SG4 predicts that the (10-10) surface of Au2AgZn in R-3m (8.4 Å film) (remark: doubtful: the cells may differ in a second way, such as a distortion that only some of them made, so their differences needn't come from the stated change) has a vacuum work function of 4.50 eV.
HSE06+D3(BJ) gives Ga4SeS3 in Cm a theoretical electronic band gap of 2.03 eV.
GGA-PBEsol gives PdNiSb(110) surface in F-43m (8.3 Å thick) a DOS within ~0.2 eV of EF of 0.749 states/eV per atom.
MS-PBEl gives a neutral tellurium vacancy in Na2TiTeO6 in R3 (cell size N_atoms = 40) a cell spin magnetic moment of 5.999 Bohr magnetons and a maximum site-projected spin moment of 0.791 Bohr magnetons.
r²SCAN predicts that cadmium substituting for boron in zinc-blende boron phosphide in F-43m (1/27 substitution) (remark: doubtful) has a cell spin magnetic moment of 0.407 Bohr magnetons and a maximum site-projected spin moment of 0.024 Bohr magnetons.
GGA-PBEsol predicts that RuPd7Pt in Imm2 (remark: doubtful) has a DOS within ~0.4 eV of EF of 1.460 states/eV per atom, a maximum site-projected spin moment of 1.403 Bohr magnetons and a mixing enthalpy with respect to I4/mmm RuPt8 and I4/mmm RuPd8 of -5.776 meV atom⁻¹.
r²SCAN+SOC gives RaCd2P2(11-20) surface in P-3m1 (11.0 Å thick) a theoretical electronic band gap of 0.82 eV.
r²SCAN predicts that HfTi3As2P2 in P3m1 has an average volume per atom of 16.9 Å3/atom.
SCAN gives a nanosheet of Hf2ZrS4Se2 a conduction band minimum below the vacuum level of 5.10 eV.
DFT-LDA predicts that La5Ge2Sb in Fmmm has a DOS within ~0.4 eV of EF of 1.144 states/eV per atom.
r²SCAN gives a neutral La vacancy in L12 LaSn3 in Pm-3m (32-atom cell) a DOS within ~0.4 eV of EF of 0.494 states/eV per atom.
r²SCAN+SOC gives Sr3Mg2Zn7(100) surface in C2/m (9.3 Å thick) a vacuum work function of 3.03 eV.
r²SCAN gives the neutral oxygen self-interstitial in BaVO2H in P4/mmm (cell size N_atoms = 30) a DOS within ~0.4 eV of EF of 0.253 states/eV per atom, a near-EF spin polarization of 99.97 %, a cell spin magnetic moment of 12 Bohr magnetons and a maximum site-projected spin moment of 1.576 Bohr magnetons.
HSE predicts that a (0001)-oriented film of MnAu3 (thickness ~9 Å, Cu replacing the outermost Au atoms) has a maximum site-projected spin moment of 4.607 Bohr magnetons.
r²SCAN gives a neutral scandium antisite on the zinc site in ScZrZn2 in P4/mmm (pure-element reservoirs, 32-atom supercell) a ΔEf of 1.60 eV.
HSE predicts that TiTa2W2Mo4 in C2/m has a theoretical electronic band gap of 0.00 eV.
GGA-PBEsol predicts that HfTiMoNi in F-43m has a DOS within ~0.4 eV of EF of 0.632 states/eV per atom.
MACE-MPA-0 (machine-learned potential) gives tin substituting for antimony in Sr2ZnSb2 in Ibam (1/12 substitution) a substitution energy E_sub of 1.01 eV.
r²SCAN predicts that a (101) film of Co3Ni2Al5 (about 11 Å thick ({510} on the underlying cubic axes)) (remark: doubtful) has a vacuum work function of 4.18 eV.
HSE gives La2Pd2Ge(101) surface in P4/mbm (10.6 Å thick) a DOS within ~0.2 eV of EF of 0.393 states/eV per atom.
GGA-PBEsol predicts that NbW2Mo4 in Fmmm has a lowest q = 0 optical phonon frequency ν_opt (minus sign if imaginary) of 60.86 1/cm.
HSE predicts that CdZn2S2Te(11-20) surface in P3m1 (10.2 Å thick) has a surface energy γ of 0.26 J m-2.
HSE predicts that FeIr2Ni8(110) surface in C2/m (3.4 Å thick) has a total magnetic moment per atom of 1.20 μB per atom.
r²SCAN+rVV10 predicts that a neutral nickel vacancy (site 1 of 4) in TaFe2Ni9 in P4/mmm (pure-element reservoirs, 48-atom supercell) has a ΔEf of 1.78 eV.
GGA-PBEsol predicts that LaAg2Zn in R-3m has an average volume per atom of 21.8 Å3/atom.
GGA-PBEsol predicts that YAgO in P4/nmm has an average volume per atom of 17.8 Å3/atom.
optB88-vdW predicts that the (10-11) surface of SrMn2F6 in P-31m (7.0 Å film) has a theoretical electronic band gap of 2.27 eV.
PET-OMat-S (machine-learned potential) gives the neutral indium self-interstitial in PdNiIn4 in Fmmm (pure-element reservoirs, 24-atom supercell) a ΔEf of 1.34 eV.
HSE gives a neutral O vacancy (site 4 of 5) in NaBaScSi2O7 in P21/m (24-atom cell) a theoretical widest gap in the density of states around EF of 3.927 eV and a theoretical HOMO-LUMO energy gap ΔEHL of 3.927 eV.
r²SCAN gives a neutral lanthanum antisite on the yttrium site in La2YNi in Pnma (cell size N_atoms = 32) a theoretical HOMO-LUMO energy gap ΔEHL of 0.000 eV.
HISS gives a (100)-oriented film of Zr3Ta2C5 (film thickness ~14 Å, {211}-oriented with respect to the parent cubic axes) a theoretical electronic band gap of 0.00 eV.
HSE gives a neutral selenium vacancy (site 1 of 2) in Cd5Zn5S8Se2 in Cm (pure-element reservoirs, 40-atom supercell) (remark: doubtful: it includes the strain energy of another functional's geometry) a ΔEf of 2.96 eV.